Calculated properties

When CH<sub>3</sub>CH<sub>2</sub>I* → CH<sub>3</sub>CHI* + H* on Ir(111) precovered with 7.8 CO/nm² (1.03 nm² cell) is calculated with harmonic transition-state theory on r2SCAN+rVV10//rev-vdW-DF2 (remark: the same calculation in rev-vdW-DF2 missed its lab check on clean surfaces' barriers; the barrier may be too high, as the path starts above the reactants' lowest state; the layer rearranges into a higher form than its reference, and a lower one may exist), the log10 γ (reaction probability per gas-phase collision with the surface, no blocking by the layer, 300 °C) is -7.3.
We ran harmonic transition-state theory on RPBE//rev-vdW-DF2 on the reaction Rh(EtCp)(cod)* → Rh(cyclo[C(CHCH3)CHCHCHCH])(cod)* + H* on Rh(211) (cod: 1,5-cyclooctadiene) and found that its log10 of the reaction probability per gas-surface collision at 300 °C is -13.7.
We ran harmonic transition-state theory on optB88-vdW//rev-vdW-DF2 on H<sub>2</sub>O(ad) → OH(ad) + H(ad) on Cp/Ru(0001) (Cp precoverage 1.9 × 10¹⁴ cm⁻²) (1.59 nm² cell) (remark: the same calculation in rev-vdW-DF2 missed its lab check on clean surfaces' barriers; any barrier to entering the layer is left out) and found that its log10 γ (reaction probability per gas-phase collision with the surface, no blocking by the layer, 300 °C) is -3.2.
When MoOCl<sub>4</sub>* → MoCl<sub>4</sub>* + O* on Mo(321) precovered with 10.8 NH/nm² (1.11 nm² cell) is calculated with harmonic transition-state theory on rev-vdW-DF2 (remark: this method missed its lab check on clean surfaces' barriers; the layer rearranges into a higher form than its reference, and a lower one may exist; only an estimate, as no saddle converged; may be too fast, as any rise to the separated fragments isn't counted), the log10 γ (reaction probability per gas-phase collision with the surface, no blocking by the layer, 300 °C) is 0.0.
When the reaction Ni(Me-amd)2* → Ni(Me-amd)* + Me-amd* on Al/Ni-terminated NiAl(110) precovered with 2.4 Me-amd per nm² (1.64 nm² cell, Me-amd: N,N'-dimethylacetamidinate) is calculated with harmonic transition-state theory on rev-vdW-DF2 (remark: this method missed its lab check on clean surfaces' barriers; the barrier may be far too high, as the path may not begin at the reactant's lowest pose; the saddle has no imaginary mode on a rigid slab; any barrier to entering the layer is left out; may be too fast, as any rise to the separated fragments isn't counted), the log10 γ (reaction probability per gas-phase collision with the surface, no blocking by the layer, 300 °C) is -0.4.
When the reaction Ti(N(CH3)2)4* → Ti(N(CH3)2)3* + N(CH3)2* on Si-terminated C54-TiSi2(111) precovered with 8.8 Si per nm² (1.82 nm² cell) is calculated with harmonic transition-state theory on RPBE//rev-vdW-DF2 (remark: the barrier may be far too high, as the path may not begin at the reactant's lowest pose; the search may have missed a lower arrangement of the layer), the log10 of the reaction probability per gas-surface collision at 300 °C is -19.9.
We ran harmonic transition-state theory on rev-vdW-DF2 on the reaction Al(EtCp)Cl2* → Al(EtCp)Cl* + Cl* on Al/Ru-terminated RuAl(110) (remark: this method missed its lab check on barriers) and found that its log10 of the reaction probability per gas-surface collision at 300 °C is 0.0.
We ran harmonic transition-state theory on RPBE//rev-vdW-DF2 on the dissociation of adsorbed SiCl<sub>4</sub> into adsorbed SiCl<sub>3</sub> and Cl on the I-covered, Si-terminated NbSi<sub>2</sub>(10-12) surface (5.2 I nm⁻²) (1.53 nm² cell) (remark: the surface itself rearranges; may be too fast, as any rise to the separated fragments isn't counted) and found that its log10 γ (reaction probability per gas-phase collision with the surface, no blocking by the layer, 300 °C) is -24.8.
We ran harmonic transition-state theory on RPBE//rev-vdW-DF2 on the reaction Ni(CH2CHCH2)(Cp)* → Ni(cyclo[CCHCHCHCH])(CH2CHCH2)* + H* on Ni/Si-terminated NiSi(111) precovered with 7.8 Ni per nm² (1.16 nm² cell) (remark: may be too fast, as any rise to the separated fragments isn't counted) and found that its log10 of the reaction probability per gas-surface collision at 300 °C is 0.0.
We ran harmonic transition-state theory on optB88-vdW//rev-vdW-DF2 on dissociation of adsorbed SiH<sub>3</sub>N(CH<sub>3</sub>)<sub>2</sub> into SiH<sub>2</sub>N(CH<sub>3</sub>)<sub>2</sub>* and H* on Si-terminated CoSi<sub>2</sub>(111) bearing 1.3 ⁱPr-amd per nm² (1.49 nm² cell, iPr-amd: N,N'-diisopropylacetamidinate) (remark: the same calculation in rev-vdW-DF2 missed its lab check on clean surfaces' barriers; any barrier to entering the layer is left out; may be too fast, as any rise to the separated fragments isn't counted) and found that its log10 γ (reaction probability per gas-phase collision with the surface, no blocking by the layer, 300 °C) is -8.1.